First-principles data

Calculations on Pb2TiSnO6 (P4mm) (-2% uniaxial strain along [110]) with rVV10 yield a volume of 14.5 Å³ per atom. Calculations on 2H-CuGaO2 (P63/mmc) (+1% biaxial strain in the (0001) plane) with PET-OMAD-S+D3(BJ) (machine-learned potential) yield an energy relative to the unstrained cell of 1.913 meV/atom and a mean in-plane stress, positive in tension of 2.803 GPa. Calculations on LiMgIn₂ (F4̄3m) (at 3 GPa) with PET-OMAD-S (machine-learned potential) yield a volume of 20.4 Å³ per atom. Calculations on SnGe₂STe₂ (Cm) (-1% uniaxial strain along [010]) with PBE yield an electron effective mass of 0.22 electron masses. With LDA, we obtain for CuHgSBr (Pmma) (+3% biaxial strain in the (100) plane) (remark: doubtful: it relaxed to a cell whose proportions differ from the given one's by over 8%) an energy relative to the unstrained cell of 6.336 meV/atom and a mean in-plane stress, positive in tension of 1.460 GPa. With LDA, we obtain for KNaH4N2 (Pm) an electron effective mass of 0.40 electron masses. With PBE, we obtain for VZrTiN₃ (P3m1) a density of states within about 0.2 eV of the Fermi level of 0.494 states/eV per atom. With PBE+D3(BJ), we obtain for CdSiN₂ (P6̄m2) a density of states within about 0.2 eV of the Fermi level of 0.493 states/eV per atom and a mean Fermi velocity of 3.809 10⁵ m/s. With SevenNet-l3i5 (machine-learned potential), we obtain for SrCePdO₄ (I4mm) a lowest optical phonon at the zone centre (negative if imaginary) of -138.3 cm⁻¹. Calculations on Ga₃AlAs₄ (Pmm2) (+2% biaxial strain in the (100) plane) with PBEsol yield a calculated smallest direct gap of 0.390 eV. In the lab, Ga0.75Al0.25As (alloy, F-43m) shows a band gap of 1.81 eV (film, 300 K, direct, reflectivity). With Stillinger-Weber (force field), we obtain for HgZn₃Se₂Te₂ (P3m1) (+1.5% biaxial strain in the (0001) plane) a volume of 27.0 Å³ per atom. Calculations on Ta₂Cr₃CN₄ (Amm2) with r2SCAN (remark: doubtful: it includes the strain energy of another functional's geometry) yield a formation energy of -0.60 eV per atom.